Simulation summary

compound	case	method	result
gaseous AsMe2(NCO)⁺	doublet, cation of: (isocyanato)dimethylarsine	ωB97X-D3(BJ)	centre-to-ligand As–C distance 1.923 Å; d(As–N) 1.766 Å; C–As–C valence angle 113 degrees; minimum C-As-N angle 105 degrees; θ_max(C–As–N) 109 degrees
gaseous AsMe3	name: trimethylarsine	ωB97X-D3(BJ)	centre-to-ligand As–C distance 1.957 Å; C–As–C valence angle 97 degrees
gaseous AsMe2(SiH3)	-	PBE0-D3(BJ)	R(As-C), central atom-ligand 1.974 Å; R(As-Si), central atom-ligand 2.357 Å; intrinsic atomic orbital charge on the central As 0.29 e; QTAIM atomic charge q(As) at the central atom 0.18 e